When SnGeSi6 [Pmm2, orthorhombic] ([010], [001] shear strain component = +1.5%) is calculated with DFT (r2SCAN) (remark: without LO-TO splitting), the top zone-centre optical mode is 486 1/cm.
We ran MACE-MPA-0 (machine-learned potential) on Y4BiP2Se [P2/m] and found that its lowest Γ-point phonon frequency excluding acoustic modes (imaginary reported as negative) is 72.01 1/cm.